Simulation summary

- Sr₅Zn₆ (Cmmm): r²SCAN CIE 1976 lightness 85, a* -2, b* value 9, C* 10
- SrAu₉Zn₂ (I4₁/amd): r²SCAN CIE 1976 lightness 91, a* -4, b* value 21, C* 22
- Sc₆IrAs₂ (P6̄2m): r²SCAN CIE 1976 lightness 69, a* 8, b* value 9, C* 12
- Ca₂ZnGa (P4/mmm): r²SCAN CIE 1976 lightness 78, a* 6, b* value -7, C* 9
- Fe₃Al (I4/mmm): r²SCAN CIE 1976 lightness 79, a* 0.00, b* value 3, C* 3
- Ta₂WS₆ (C2/m): r2SCAN+rVV10 CIE 1976 lightness 71, a* -2, b* value 0.00, C* 2
- Ba₂NiIrIn₄ (Amm2): r²SCAN CIE 1976 lightness 74, a* 7, b* value 0.00, C* 7
- MgPdAuSn (F-43m): r²SCAN CIE 1976 lightness 82, a* -1, b* value -2, C* 2
- Hg₃Tl₄S₂ (C2/m): r2SCAN+rVV10 CIE 1976 lightness 74, a* 2, b* value -3, C* 4
- YMgSi2 (I41/amd): r²SCAN CIE 1976 lightness 77, a* 0.00, b* value 0.00, C* 1
- NbMn₄Ir (F4̄3m): r²SCAN CIE 1976 lightness 81, a* 2, b* value 3, C* 3
- Ag₃Au₄In₂ (C2/m): r²SCAN CIE 1976 lightness 89, a* 0.00, b* value 7, C* 7
- La2Bi2OS4F (P-4m2): r²SCAN CIE 1976 lightness 58, a* -4, b* value -6, C* 7
- SrCa₂Zn₆ (P6/mmm): r²SCAN CIE 1976 lightness 86, a* 3, b* value 1, C* 3
- Ti3TaN (Pm-3m): r²SCAN CIE 1976 lightness 79, a* 0.00, b* value 2, C* 2
- TaNb2W2Mo4 (C2/m): r²SCAN CIE 1976 lightness 81, a* 2, b* value 0.00, C* 2
- RhGeTe₄ (C2/m): r2SCAN+rVV10 CIE 1976 lightness 83, a* 0.00, b* value 1, C* 1
- YSc₂Au₂ (P4/mbm): r²SCAN CIE 1976 lightness 80, a* -2, b* value 11, C* 11
- Nd2Zn15Ge2 (R-3m): r²SCAN CIE 1976 lightness 83, a* -1, b* value -4, C* 4
- BaRh3Ge6 (Cmcm): r²SCAN CIE 1976 lightness 73, a* 1, b* value -1, C* 1
- hcp Ho: r²SCAN CIE 1976 lightness 78, a* -1, b* value -1, C* 1
- La5Cu2Ag5 (C2/m): r²SCAN CIE 1976 lightness 80, a* 4, b* value 13, C* 14
- La₆InSn (P4/mmm): r²SCAN CIE 1976 lightness 83, a* 0.00, b* value 4, C* 4
- TaFe₂Ru (F4̄3m): r²SCAN CIE 1976 lightness 79, a* 3, b* value -3, C* 5